Computed values

formula  space group  case  method  remark  substitution energy [eV]
LaCr4Al8  C2/m  substitutional cadmium impurity at the aluminum site (14-fold site), 1 in every 16 substituted  DFT (PBEsol)  -  1.05
HPbSeBr  C2/m  substitutional tellurium impurity at the bromine site, 1 in every 6 substituted  DFT-LDA  doubtful: it includes the strain energy of another functional's geometry  2.38